r2SCAN, from the optical spectrum gives rhombohedral Hf₃TaC₂N₂ [R3̄m] a plasma energy of the free electrons of 6.80 eV.
r²SCAN gives the (100) orthorhombic LiAl₂Ti₂NbO₁₀ surface [Amm2] an ionization energy of 6.91 eV.
LDA predicts that tetragonal TiNb₄Al [P4/mmm] has a bulk modulus of 166 GPa.
r2SCAN+rVV10 predicts that rhombohedral AsTe₃ [R3̄m] has a net magnetic moment of 0.00 μB/atom.
r²SCAN gives the (0001) rhombohedral Y₂PtTe₂ surface [R3̄m] an ionization energy of 5.84 eV.
r2SCAN+rVV10 predicts that the (0001) hexagonal Sr₅P₃H surface [P6₃/mcm] has an ionization energy of 2.87 eV.
r2SCAN+U predicts that double perovskite barium nickel tungstate has a shear modulus of 77 GPa and a Young's modulus of 196 GPa.
phonons alone in r2SCAN, at 300 K gives tetragonal Rh₃ZnGa₂ [P4/mmm] (spin-orbit: if heavy) a phonon-limited resistivity at 300 K in r2SCAN, with any correction for spin-orbit coupling of 4.10 μΩ cm and a mean free path of electrons at 300 K in r2SCAN, with any correction for spin-orbit coupling of 46.7 nm.
r²SCAN gives rhombohedral Li₄Ta₃NbO₁₂ [R3] a bulk modulus of 129 GPa.
r²SCAN predicts that LuHf3Be4Ge4 [Fmm2] has a volume of 15.1 Å³/atom.
Ziman's formula (on r2SCAN's electron-phonon coupling, with PBEsol's spin-orbit correction) gives tetragonal AcMgAl₃ [I4̄m2] (spin-orbit: if heavy) a rise of the phonon-limited resistivity with temperature at 300 K in r2SCAN, with any correction for spin-orbit coupling of 0.374 % per K.
Boltzmann equation in PET-MAD, on a structure that the potential relaxed and DFT didn't predicts that tetragonal LiIrGe [I4mm] (temperature: 300) has a share of the lattice thermal conductivity that is tunnelling between modes at 300 K by the Boltzmann equation in a learned potential of 1.01 %, a share of the heat-carrying phonons' scattering that is by four-phonon collisions at 300 K by the Boltzmann equation in a learned potential of 4.4 %, a free path beyond which half of the heat is carried at 300 K by the Boltzmann equation in a learned potential of 16.0 nm, a lattice thermal conductivity along a at 300 K by the Boltzmann equation in a learned potential of 5.88 W/(m K), a lattice thermal conductivity along b at 300 K by the Boltzmann equation in a learned potential of 5.88 W/(m K) and a lattice thermal conductivity along c at 300 K by the Boltzmann equation in a learned potential of 5.67 W/(m K).
r²SCAN predicts that monoclinic Sn₃Ge [P2/c] has a formation energy of 0.05 eV/atom.
Boltzmann transport with scattering in proportion to the density of states (r2SCAN's bands fitted to HSE06's, with spin-orbit coupling) gives trigonal KZr₂SbSe₆ [P3̄1m] (temperature: 600, bands: hse06, doping: 21) a Seebeck coefficient with 10²¹ electrons per cm³ at 600 K, with scattering in proportion to the density of states of -225 μV/K and a Seebeck coefficient with 10²¹ holes per cm³ at 600 K, with scattering in proportion to the density of states of 123 μV/K.
HSE06 predicts that rhombohedral lead zirconate (PbZrO₃) [R3c] has a calculated least direct gap of 4.07 eV and a calculated band gap with spin-orbit coupling of 3.77 eV.
r²SCAN predicts that the (100) cubic Y₃InBi₄ surface [Pm3̄m] has a surface energy of 0.47 J/m2.
r2SCAN+rVV10 gives Ni5SnTe2 [I4/mmm] a formation energy of -0.21 eV/atom.
r2SCAN+rVV10 gives HgZnBe2Te4 [Pc] a formation energy of -0.39 eV/atom.
r²SCAN predicts that tetragonal LaCoN [P4₂/mmc] has a volume of 16.6 Å³/atom.
HSE06 gives orthorhombic Ag₂PdPtS₄ [Pbam] a calculated least direct gap of 1.54 eV and a density of 6.87 g/cm³.
Boltzmann equation in PET-MAD, on a structure that the potential relaxed and DFT didn't predicts that rhombohedral Mg₂SnTa₂O₉ [R3̄c] (temperature: 300) has a share of the lattice thermal conductivity that is tunnelling between modes at 300 K by the Boltzmann equation in a learned potential of 7.66 %, a share of the heat-carrying phonons' scattering that is by four-phonon collisions at 300 K by the Boltzmann equation in a learned potential of 3.1 %, a free path beyond which half of the heat is carried at 300 K by the Boltzmann equation in a learned potential of 40.0 nm, a lattice thermal conductivity along a at 300 K by the Boltzmann equation in a learned potential of 6.18 W/(m K), a lattice thermal conductivity along b at 300 K by the Boltzmann equation in a learned potential of 6.18 W/(m K) and a lattice thermal conductivity along c at 300 K by the Boltzmann equation in a learned potential of 6.76 W/(m K).
Boltzmann transport at a constant relaxation time (r2SCAN's bands fitted to HSE06's, with spin-orbit coupling) predicts that hexagonal Mg₂Ni₃O₈ [P6₃mc] (temperature: 600, bands: hse06, doping: 21) has a Seebeck coefficient with 10²¹ electrons per cm³ at 600 K from the bands alone of -144 μV/K, a conductivity mass with 10²¹ electrons per cm³ at 600 K of 2.18 mₑ, a complexity factor with 10²¹ electrons per cm³ at 600 K of 1.5, a peak power factor with electrons at 600 K for 10 fs of 27.2 μW/(cm K²), a peak power factor with electrons at 600 K for 10 fs along the best axis of 36.0 μW/(cm K²) and a ratio of the best axis's peak power factor with electrons at 600 K to the worst axis's at that doping of 3.6.
PBEsol predicts that W3Ge2 [I4/mmm] has a shear modulus of 140 GPa and a Young's modulus of 350 GPa.
r²SCAN predicts that hexagonal PrNiZnAl₃ [P6̄m2] has a phonon-limited resistivity at 300 K of 29.3 μΩ cm.